DFT results

compound & system & method & remark & result \\
\hline
gas-phase reaction ZnMe(NHtBu) → ZnMe(NH2) + Me2C=CH2 & - & r²SCAN-D4//PBE0-D3(BJ) & not checked against measurements & activation enthalpy at 298 K (one step) 254.3 kJ/mol \\
the gas-phase reaction GeH4 + HF → GeH3F + H2 & - & PBE0-D3(BJ) & not checked against measurements; a structure keeps a stray imaginary mode; the barrier from the reactants' complex may be much higher & activation enthalpy at 298 K (one step, from separated reactants) 154.4 kJ/mol; activation entropy at 298 K and 1 bar (one step, from separated reactants) -109 J/(mol K) \\
the gas-phase reaction SiH3N(C(CH3)(NCH(CH3)2))(CH(CH3)2) → HiPr-amd + SiH2 & HiPr-amd: N,N'-diisopropylacetamidine & r²SCAN+rVV10//PBE0-D3(BJ) & the same calculation in ωB97M-V missed its lab check on main-group barriers; the saddle lies below the separated products & activation enthalpy at 298 K (one step) 124.5 kJ/mol \\
gas-phase reaction Nb(NMe2)5 → NbH(NMe2)4 + MeN=CH2 & - & ωB97M-V//PBE0-D3(BJ) & not checked against measurements; the saddle lies below the separated products & activation enthalpy at 298 K (one step) 146.5 kJ/mol; Gibbs energy of activation at 298 K and 1 bar (one step) 145 kJ/mol; Gibbs energy of activation at 500 K and 1 bar (one step) 145 kJ/mol; Gibbs energy of activation at 700 K and 1 bar (one step) 146 kJ/mol \\
gas-phase reaction Sc(MeCp)3 → Sc(cyclo[C(CH2)CHCHCHCH])(MeCp) + cyclo[C(CH3)CHCH2CHCH] & - & CCSD(T)//PBE0-D3(BJ) & the same calculation in ωB97M-V missed its lab check on main-group barriers; the saddle lies below the separated products; a bond opens before this saddle, over an unknown barrier & activation enthalpy at 298 K (one step) 176.4 kJ/mol \\
gas-phase reaction InMe2(OiPr) → InHMe2 + Me2CO & - & PBE0-D3(BJ) & not checked against measurements & activation enthalpy at 298 K (one step) 94.2 kJ/mol; activation entropy at 298 K and 1 bar (one step) -12 J/(mol K) \\
gas-phase reaction Ti(tBu)(OMe)3 → TiH(OMe)3 + Me2C=CH2 & - & PBE0-D3(BJ) & not checked against measurements & activation enthalpy at 298 K (one step) 152.6 kJ/mol; activation entropy at 298 K and 1 bar (one step) -10 J/(mol K) \\
gas-phase reaction Te(NiPr2)2 → Te(NHiPr)(NiPr2) + propene & - & r²SCAN-D4//PBE0-D3(BJ) & not checked against measurements & activation enthalpy at 298 K (one step) 236.6 kJ/mol \\
protonolysis reaction SiCl(CH$_3$)$_3$(g) + CH$_3$OH(g) → SiCl(CH$_3$)$_2$(OCH$_3$)(g) + CH$_4$(g) & - & PW6B95-D3(BJ)//ωB97X-D3(BJ) & the same calculation in ωB97M-V missed its lab check on activation energies & activation enthalpy at 298 K (from separated reactants, singlet path) 156.1 kJ/mol \\
gas-phase reaction Ge(OMe)4 + HF → GeF(OMe)3 + MeOH & - & r²SCAN-D4//PBE0-D3(BJ) & not checked against measurements; the barrier from the reactants' complex may be much higher & activation enthalpy at 298 K (one step, from separated reactants) 5.5 kJ/mol \\
gas-phase reaction Bi(OiPr)3 + H2O → Bi(OH)(OiPr)2 + iPrOH & - & ωB97M-V//PBE0-D3(BJ) & not checked against measurements; the barrier from the reactants' complex may be much higher & activation enthalpy at 298 K (one step, from separated reactants) 18.1 kJ/mol; Gibbs energy of activation at 298 K and 1 bar (one step, from separated reactants) 63 kJ/mol; Gibbs energy of activation at 500 K and 1 bar (one step, from separated reactants) 94 kJ/mol; Gibbs energy of activation at 700 K and 1 bar (one step, from separated reactants) 124 kJ/mol \\
gas-phase reaction BMe2(NEtMe) → BHMe2 + MeN=CHMe & - & PBE0-D3(BJ) & not checked against measurements & activation enthalpy at 298 K (one step) 223.8 kJ/mol; activation entropy at 298 K and 1 bar (one step) -14 J/(mol K) \\
gas-phase reaction InEt2(hmds) + NH3 → InEt2(NH2) + SiMe3(NHSiMe3) & hmds: bis(trimethylsilyl)amido & ωB97M-V//PBE0-D3(BJ) & not checked against measurements; the saddle lies below the separated products; the barrier from the reactants' complex may be much higher & activation enthalpy at 298 K (one step, from separated reactants) 3.2 kJ/mol; Gibbs energy of activation at 298 K and 1 bar (one step, from separated reactants) 55 kJ/mol; Gibbs energy of activation at 500 K and 1 bar (one step, from separated reactants) 88 kJ/mol; Gibbs energy of activation at 700 K and 1 bar (one step, from separated reactants) 121 kJ/mol \\
the gas-phase oxidative addition MoI4 + HCl → MoHClI4 & - & PBE0-D3(BJ)//ωB97X-D3(BJ) & the same calculation in ωB97M-V missed its lab check on activation energies & activation enthalpy at 298 K (from separated reactants, singlet path) 118.8 kJ/mol \\
gas-phase reaction Al(CH3CH(CH3)O)(CH3)2 + SiH3NHSiH3 → Al(CH3CH(CH3)O)(N(SiH3)2)(CH3) + CH4 & second reactant: a molecular model of an imide bridge; surface modeled: silicon nitride & PBE0-D3(BJ)//ωB97X-D3(BJ) & not checked against measurements & activation enthalpy at 298 K (from separated reactants, singlet path) 2.4 kJ/mol \\
gas-phase reaction Ir(Me-amd)(C2H4)2 + NH3 → Ir(NH2)(C2H4)2 + HMe-amd & Me-amd: N,N'-dimethylacetamidinato & r²SCAN-D4//PBE0-D3(BJ) & not checked against measurements; the saddle lies below the separated products; the reactants first form a complex; the barrier from the reactants' complex may be much higher & activation enthalpy at 298 K (one step, from separated reactants) -20.7 kJ/mol \\
gas-phase reaction Ca(NEt2)2 → CaH(NEt2) + EtN=CHMe & - & PBE0-D3(BJ) & not checked against measurements; the saddle lies below the separated products & activation enthalpy at 298 K (one step) 93.2 kJ/mol; activation entropy at 298 K and 1 bar (one step) 5 J/(mol K) \\
gas-phase reaction HCl + Si(OH)(OSiH3)3 → H2O + SiCl(OSiH3)3 & second reactant: a molecular model of a lone silanol; surface modeled: silica & PBE0-D3(BJ)//ωB97X-D3(BJ) & not checked against measurements & activation enthalpy at 298 K (from separated reactants, singlet path) 73.0 kJ/mol \\
the gas-phase addition MoO2F2 + N2H4 → MoO(NH2NH)(OH)F2 & - & CCSD(T)//ωB97X-D3(BJ) & not checked against measurements; its basis overbinds saddles with such heavy atoms, so the barrier is probably too low & activation enthalpy at 298 K (from separated reactants, singlet path) 56.3 kJ/mol \\
gas-phase reaction OCHNCO → NHCO + CO & - & CCSD(T)//PBE0-D3(BJ) & the same calculation in ωB97M-V missed its lab check on main-group barriers & activation enthalpy at 298 K (one step) 227.1 kJ/mol \\
gas-phase reaction GeH3(tBu) → GeH4 + Me2C=CH2 & - & ωB97M(2)//PBE0-D3(BJ) & not checked against measurements & activation enthalpy at 298 K (one step) 405.9 kJ/mol \\
gas-phase reaction TaI5 + H2O → TaI4(OH) + HI & - & r²SCAN-D4//PBE0-D3(BJ) & not checked against measurements; the barrier from the reactants' complex may be much higher & activation enthalpy at 298 K (one step, from separated reactants) 3.4 kJ/mol \\
gas-phase abstraction Ni(EtCp)2 + H → Ni(cyclo[C(CHCH3)CHCHCHCH])(EtCp) + H2 & - & ωB97M-V//ωB97X-D3(BJ) & this method missed its lab check on activation energies & activation enthalpy at 298 K (from separated reactants, doublet path) 58.9 kJ/mol \\
the gas-phase reaction ZrEt4 + NH3 → ZrEt3(NH2) + C2H6 & - & ωB97M(2)//PBE0-D3(BJ) & not checked against measurements; the barrier from the reactants' complex may be much higher & activation enthalpy at 298 K (one step, from separated reactants) 14.9 kJ/mol \\